First-principles data

B-Ta2O5, vanadium atom occupying a tantalum lattice site
functional: HSE06
remark: less sure for a partly filled d or f shell; a charge may not be stable; the host's gap is unsure; this method missed its lab check
(-2/-3) thermodynamic transition level above the valence band edge: 4.49 eV
(-2/-3) thermodynamic transition level below the conduction band edge: 0.27 eV

F⁻-assisted hydrolysis of the Si–O bond in Si(OH)F2-OSiH3 (SiO2 cluster model) in aqueous solution, 3 extra explicit H2O, [etchant] = 1 M, associative pathway
functional: ωB97M-V/SMD//B3LYP-D4
remark: this method missed its lab check; the change with temperature is unreliable
Gibbs free energy barrier at 80 °C (largest rise from the reactants or any preceding minimum, including off-path minima): 61.7 kJ mol⁻¹
per-bond log10 TST rate (rate in s⁻¹) for 1 M etchant at T = 80 °C: 3.7